Simulation summary

Q: What does r2SCAN+rVV10 give for the Sc2SbS(102) surface (#62)?
A: The work function is 3.53 eV.

Q: What does RPBE give for the (111) facet of vasilite (Pd16S7)?
A: The adsorption energy of whole H2O in RPBE is -0.51 eV.

Q: What does r2SCAN give for the Sr2Zn5Si3(112) surface (#99) (remark: on the Si side of (112), N next to Sr and Zn, H to Si)?
A: The energy of NH3's fragments side by side in r2SCAN is -0.92 eV.

Q: What does r2SCAN+U give for CsCu(SO4)2 (#12)?
A: The shear modulus is 24 GPa and the Young's modulus is 58 GPa.